DFT results

With BLYP, we obtain for ordered W0.5Mo0.5Pt2 (No. 123) a computed E_gap of 0.00 eV. With HISS, we obtain for Ba2Cu3O5 (Cmmm) a D(E) averaged from about 0.2 eV below to about 0.2 eV above E_F of 0.256 states/eV per atom. Calculations on AgCu2I4 (No. 111) ((001) in-plane biaxial strain of -2.4%) with hybrid DFT (HSE06) yield a V/N of 32.9 Å³/atom. With M08-SO, we obtain for Cd3ZnS2Te2 (No. 160) a computed E_gap of 2.39 eV. Calculations on Ti2Pt2PbSi (No. 160) with PET-OMat-S (machine-learned potential) yield an elastic stiffness c44 of 54.37 GPa, a VRH Poisson's ratio of 0.324, a longitudinal sound velocity v_l (polycrystalline) of 4.498 km/s, a transverse acoustic velocity v_T in polycrystalline form of 2.296 km/s and an elastic Debye temperature θ_D of 286.4 K. Calculations on BiInSe3 (No. 160) with vdW-DF2 yield a computed E_g^dir of 0.846 eV. Calculations on Y2PdSi (No. 38) with DFT (r2SCAN) yield a formation energy from the elements of -0.92 eV/atom. Calculations on CaNi3ZnAl (No. 10) with DFT (PBEsol) yield a bulk modulus of 114 GPa. Calculations on Cu10InSn (No. 12) with MACE-MPA-0 (machine-learned potential) yield a transverse acoustic velocity v_T in polycrystalline form of 1.959 km/s and an elastic Debye temperature θ_D of 275.4 K. With SevenNet-l3i5 (machine-learned potential), we obtain for VGe2 (P6222) a V/N of 14.9 Å³/atom. With HSE06+D3(BJ), we obtain for TaS2 (R-3m) (-1.6% uniaxial strain along [1-100]) a computed E_gap of 0.00 eV. Calculations on KNaGe2H6 (No. 6) with DFT (LDA) yield a formation energy from the elements of -0.23 eV/atom. With HISS, we obtain for ordered Hf0.5Zr1.5Cu (No. 99) (constrained to the HfZr3Au2 lattice) a computed E_gap of 0.00 eV. With DFT (PBEsol), we obtain for Ti3TaN (Pm-3m) a V/N of 14.1 Å³/atom. With r2SCAN+SOC, we obtain for Rb3K2AgBiSb (No. 160) an electron effective mass m* of 0.16 m0. With PET-OMat-S (machine-learned potential), we obtain for HfCoCuAl (No. 25) a V/N of 14.7 Å³/atom.